## BeZr3P2 (101) (Pnma)
r2SCAN+rVV10 results
γ_surf: 2.2 J/m²

## Ni4Al3Si (R3), (11-20) surface, no spin
r2SCAN results
γ_surf: 2.1 J/m²

## Al3Pd3ZrY2 (031) (Amm2)
r2SCAN+rVV10 results
γ_surf: 1.7 J/m²

## BiInO3 (Pna21), (001) surface
r2SCAN results
remark: may be polar
γ_surf: 0.9 J/m²

## Al4ZnS7 (210) (Pmn2_1)
r2SCAN+rVV10 results
remark: perhaps lowered by a distortion
γ_surf: 0.5 J/m²

## LaMgPd (P-62m), (21-31) surface
PBEsol results
γ_surf: 1.1 J/m²

## Zr5HfN5 (201) (C2/m)
r2SCAN results
γ_surf: 2.0 J/m²

## SnZnCu2Te2Se2 (31-1) (C2)
r2SCAN+rVV10 results
γ_surf: 0.5 J/m²